Simulation summary

According to r2SCAN, an O atom (bonded to 3 Ga and 1 Zn; 3.21 Å from the defect) at interstitial H (charge +1; as a hydroxyl; nearest metals Zn at 2.4 Å, Zn at 2.5 Å, In at 2.6 Å, Ga at 2.6 Å and In at 2.7 Å) in amorphous indium gallium zinc oxide with an atomic ratio of In:Ga:Zn = 1:3:2 (remark: not checked against measurements; a learned potential made the glass; without the cell's charged background, about 0.2 eV higher per unit of positive charge; with the core hole its sign may differ) has an initial-state O 1s binding-energy shift (relative to its element's mean in the defect-free film) of 0.73 eV and an initial-state O 1s binding-energy shift (relative to the same atom without the defect) of 0.18 eV.